| compound | space group | functional | result |
|---|---|---|---|
| BiInBr6 | C2 | r2SCAN+rVV10 shifted to the HSE06 gap | refractive index at 589 nm nearly normal to the ab plane 2.20; refractive index at 589 nm for light polarized at 5° to a 2.25; index of refraction for b-polarized light (589 nm) 2.26 |
| monoclinic CoMnAsO6 | C2/c | r2SCAN+U shifted to the HSE06 gap | refractive index at 589 nm for light polarized at 18° to a 2.77; index of refraction for b-polarized light (589 nm) 2.79; principal refractive index at 589 nm (axis inclined 18° to c) 3.79 |
| tetragonal CaAl2SiO4(OH)4 | I41/a | r2SCAN shifted to the HSE06 gap | RI at 589 nm (polarization ⊥ c) 1.65; refractive index nc at 589 nm 1.62 |
| K3YTa2O8 | P-3m1 | r2SCAN shifted to the HSE06 gap | RI at 589 nm (polarization ⊥ c) 1.75; refractive index nc at 589 nm 1.82 |